DFT results

Calculations on the Crᵢ-Zn_Si associate in c-Si (charge -1, spin 5/2, about C3v symmetry, nucleus: Si with 4 Si at 2.32 to 2.36 Å, 4.83 Å from the atom with the most spin, mean of 3 alike) with DD-PBE0 on HSE06 geometries (remark: the isotropic part lacks core polarization) yield an isotropic hyperfine constant a(²⁹Si) of -9.31 MHz and an anisotropic part b of the silicon-29 hyperfine interaction (where A∥ = a + 2b) of -0.52 MHz.